Q: What does r2SCAN give for SnGe2 (C2/m)?
A: The net magnetization is 0.00 μB per atom.

Q: What does r2SCAN+rVV10 give for ZrTiWS7 (Pmma)?
A: The net magnetization is 0.00 μB per atom.